{"formula": "a-GaZnO (Ga:Zn = 2:1)", "case": "Ga atom (bonded to 4 O; 2.99 Å from the defect) at an O vacancy holding one H (charge -1; as H on metal; the missing O was bonded to 2 Ga and 1 Zn; nearest metals Zn at 1.8 Å, Ga at 1.8 Å, Ga at 2.4 Å, Ga at 3.0 Å and Ga at 3.2 Å)", "xc": "r2SCAN meta-GGA", "remark": "such values missed their lab check; a learned potential made the glass; it may ionize in a larger cell; metals trap two of the electrons", "⁷¹Ga NMR quadrupolar coupling parameter C_Q [MHz]": 13.8, "EFG tensor asymmetry": 0.39}
{"formula": "a-InGaO (In:Ga = 1:5)", "case": "Ga atom (bonded to 4 O; 3.20 Å from the defect) at interstitial H (charge -1; as a hydroxyl; nearest metals Ga at 2.6 Å, Ga at 2.6 Å, Ga at 2.8 Å, Ga at 2.8 Å and In at 3.0 Å)", "xc": "HSE06 on r2SCAN geometries", "remark": "such values missed their lab check; a learned potential made the glass; the structure isn't a minimum in HSE06; metals trap two of the electrons, and in HSE06 such forms are almost never as stable as charge +1; includes a lasting rearrangement of the glass", "⁷¹Ga NMR quadrupolar coupling parameter C_Q [MHz]": -17.5}